- CuMn4Te8 in F-43m: DFT-PBEsol D(E) averaged from about 0.4 eV below to about 0.4 eV above E_F 0.711 states/eV per atom, spin polarisation near the Fermi level -18.50 %, isotropic shear modulus μ (Hill approximation) 19.29 GPa, Hill-averaged Young's modulus 49.70 GPa, C11 65.98 GPa, C12 25.60 GPa
- Cu3AsTe4 in Pmn2_1, -1.5% equibiaxial strain in (001): hybrid DFT (HSE06) D(E) averaged from about 0.4 eV below to about 0.4 eV above E_F 0.225 states/eV per atom
- ordered MoSe1.5Te0.5 in Pm: rVV10 D(E) averaged from about 0.4 eV below to about 0.4 eV above E_F 0.340 states/eV per atom
- Al8NbTi3 in Cm, +1% [010] uniaxial strain: BEEF-vdW D(E) averaged from about 0.4 eV below to about 0.4 eV above E_F 0.454 states/eV per atom
- ZnPtHfMg in F-43m: TM D(E) averaged from about 0.4 eV below to about 0.4 eV above E_F 0.395 states/eV per atom
- Al6Co5Pt in Cmmm: DFT-PBEsol D(E) averaged from about 0.4 eV below to about 0.4 eV above E_F 0.503 states/eV per atom, spin polarisation near the Fermi level 21.01 %, maximum spin magnetic moment on a single atom 0.329 μ_B
- In3Cu3Pd4Ni2 in P3m1, at a pressure of 3 GPa: DFT-PBEsol (remark: doubtful: the average over energy may be far from the value at the Fermi level itself, and can even change the other way) D(E) averaged from about 0.4 eV below to about 0.4 eV above E_F 0.539 states/eV per atom
- FeCo2B in Pnma, +1.2% biaxial strain in the (010) plane: DFT (r2SCAN) D(E) averaged from about 0.4 eV below to about 0.4 eV above E_F 0.662 states/eV per atom, spin polarisation near the Fermi level -57.05 %, maximum spin magnetic moment on a single atom 2.895 μ_B, strain energy 2.910 meV/atom, average of the two in-plane principal stresses (tension taken as positive) 3.970 GPa
- Al2ZnB6 in P6_3/mmc: DFT (r2SCAN) D(E) averaged from about 0.4 eV below to about 0.4 eV above E_F 0.105 states/eV per atom, relative energy vs. the P6/mmm ordering with 50% heteroatomic pairs 5.495 meV/atom
- Mo10B4AsP in I422, +2% [100] uniaxial strain: DFT-PBEsol D(E) averaged from about 0.4 eV below to about 0.4 eV above E_F 0.672 states/eV per atom, strain energy 4.830 meV/atom, uniaxial stress (tension positive) 5.909 GPa
- Nb3MnSi2Sn2 in P-6m2: HSEsol D(E) averaged from about 0.4 eV below to about 0.4 eV above E_F 0.331 states/eV per atom, spin polarisation near the Fermi level -3.43 %, maximum spin magnetic moment on a single atom 3.397 μ_B
- Co3Fe2Ge in P-3m1: DFT (r2SCAN) D(E) averaged from about 0.4 eV below to about 0.4 eV above E_F 0.335 states/eV per atom, spin polarisation near the Fermi level -12.25 %, maximum spin magnetic moment on a single atom 3.113 μ_B
- ZrUCsTe5 in Pmma, under +0.75% shear between [001] and [010]: PBEsol+D3(BJ)-ATM D(E) averaged from about 0.4 eV below to about 0.4 eV above E_F 0.884 states/eV per atom, spin polarisation near the Fermi level 69.16 %, maximum spin magnetic moment on a single atom 1.785 μ_B
- NbSn2TiSe8 in P3m1, -1% equibiaxial strain in (0001): OFR2 D(E) averaged from about 0.4 eV below to about 0.4 eV above E_F 0.294 states/eV per atom
- Pt3O8 in R-3: revTPSS D(E) averaged from about 0.4 eV below to about 0.4 eV above E_F 0.627 states/eV per atom
- SrPr2Sc2O7 in I4/mmm: DFT-PBEsol D(E) averaged from about 0.4 eV below to about 0.4 eV above E_F 0.938 states/eV per atom, spin polarisation near the Fermi level 99.93 %, maximum spin magnetic moment on a single atom 1.887 μ_B
- In3PtLaMg in Pmma: rMS-RPBEl D(E) averaged from about 0.4 eV below to about 0.4 eV above E_F 0.357 states/eV per atom
- Cu2CoS3 in Pmmn, +1% uniaxial strain along [001]: DFT-PBEsol D(E) averaged from about 0.4 eV below to about 0.4 eV above E_F 0.670 states/eV per atom, strain energy 0.172 meV/atom, uniaxial stress (tension positive) 0.256 GPa
- Zn13Fe in C2/m, -1.2% equibiaxial strain in (001): DFT-PBEsol D(E) averaged from about 0.4 eV below to about 0.4 eV above E_F 0.288 states/eV per atom, average of the two in-plane principal stresses (tension taken as positive) -2.366 GPa
- alpha-MoGe2: DFT (LDA) D(E) averaged from about 0.4 eV below to about 0.4 eV above E_F 0.163 states/eV per atom
- Ir3Ru2NiBa3As6 in F222, -1.2% equibiaxial strain in (100): DFT (r2SCAN) D(E) averaged from about 0.4 eV below to about 0.4 eV above E_F 0.531 states/eV per atom, strain energy 3.109 meV/atom, average of the two in-plane principal stresses (tension taken as positive) -2.064 GPa
- FeCo10Ni in Pmm2: HSEsol D(E) averaged from about 0.4 eV below to about 0.4 eV above E_F 0.329 states/eV per atom, spin polarisation near the Fermi level -38.66 %, maximum spin magnetic moment on a single atom 3.112 μ_B
- Al6PSb5 in Pmmm, at a pressure of 3 GPa: hybrid DFT (HSE06) D(E) averaged from about 0.4 eV below to about 0.4 eV above E_F 0.389 states/eV per atom
- Al6CuRu5 in Cmmm: rev-vdW-DF2 D(E) averaged from about 0.4 eV below to about 0.4 eV above E_F 0.569 states/eV per atom
- AgCd3Sc8 in C2/m, under +1.12% shear between [010] and [100]: DFT-PBEsol D(E) averaged from about 0.4 eV below to about 0.4 eV above E_F 1.389 states/eV per atom, strain energy 0.182 meV/atom, tangential stress 0.272 GPa
- Chevrel-phase Mo6US8, +3% equibiaxial strain in (10-10): PBEsol+SOC D(E) averaged from about 0.4 eV below to about 0.4 eV above E_F 0.505 states/eV per atom, maximum spin magnetic moment on a single atom 1.877 μ_B, largest single-atom μ_orb (magnitude) 3.056 μ_B
- MgSiB4 in Immm: hybrid DFT (HSE06) D(E) averaged from about 0.4 eV below to about 0.4 eV above E_F 0.124 states/eV per atom
- Al3B4N6As in R3m: OFR2 D(E) averaged from about 0.4 eV below to about 0.4 eV above E_F 0.055 states/eV per atom
- Sb5B2P5As2 in Imm2, on the lattice of In5B2P5As2: DFT-PBEsol D(E) averaged from about 0.4 eV below to about 0.4 eV above E_F 0.413 states/eV per atom
- L10 MnPt, +3% biaxial (100) strain at constant perpendicular cell length: MS-PBEl (remark: doubtful: the run may have ended in a false, metastable or unconverged electronic or spin state) D(E) averaged from about 0.4 eV below to about 0.4 eV above E_F 0.425 states/eV per atom
- Zr3CdC2 in P6_3/mmc: MS-PBEl D(E) averaged from about 0.4 eV below to about 0.4 eV above E_F 0.469 states/eV per atom
- Zr4GaB in P4/mcc, on the lattice of Ta4GaB: rSCAN (remark: doubtful: the average over energy may be far from the value at the Fermi level itself, and can even change the other way) D(E) averaged from about 0.4 eV below to about 0.4 eV above E_F 0.788 states/eV per atom